Computed values

hexagonal AlTa₂B (P6₃/mmc) | DFT (r2SCAN) | atomic volume: 15 Å³/atom
cubic CsNaTe (F4̄3m) | DFT (PBEsol) | atomic volume: 46 Å³/atom
beta-Co2As2O7 (C2/m), at 5 GPa | mBJ | highest spin moment of any atom: 2.823 μB
K2CdSnS4 (C2), +1.6% uniaxial strain along [010] | DFT (PBEsol) | static dielectric constant: 9
monoclinic Bi₂Mg₂O₇ (C2/m), in the unit cell of Mg₂V₂O₇ | DFT (r2SCAN) (remark: doubtful) | mean high-frequency relative permittivity: 4.741 | n_avg (long-wavelength limit, mean over directions): 2.177
B2AsN (P-4m2), +1.5% biaxial strain in the (001) plane, other dimensions held | DFT (r2SCAN) | strain energy per atom: 6.411 meV/atom | half-trace of the in-plane stress tensor (compression negative): 6.955 GPa
tetragonal In₃AuBa (I4mm) | r2SCAN+SOC | ΔEf: -0.6 eV atom⁻¹
rhombohedral TiLa₂PbO₆ (R3̄) | DFT (r2SCAN) | atomic volume: 15 Å³/atom